Q: What does r²SCAN+rVV10 give for SnCa2I6 (C2/m, monoclinic) (remark: without LO-TO splitting)?
A: The top optical phonon is 205 cm-1.